Computed values

Calculations on a Sr substitutional on Ba (4-fold site) in Mg₃Ba₄ (I4/mmm, no. 139) (1/20 substitution) with PBEsol yield a substitutional energy of 0.0 eV.

Calculations on Sn₄Ti₆Hf (R3̄m, no. 166) with PET-OMat-S (machine-learned potential) yield a minimum optical phonon frequency ω_min at the Γ point (imaginary modes negative) of 57.00 cm-1.

Calculations on a Mg substitutional on Al (next to 4 Sb) in Al₂GaPSb₂ (P3m1, no. 156) (1/18 substitution) with N12 (remark: doubtful: it includes the strain energy of another functional's geometry) yield a substitutional energy of 0.6 eV.

With HSE06, we obtain for H₄MnO₂Br₂ (C2/m, no. 12) (remark: not the ground state) a computed largest E_g near the Fermi energy of 4.444 eV, a computed gap between the highest occupied and lowest unoccupied levels of 4.444 eV and a largest single-site spin moment (m_max) of 4.397 μ_B.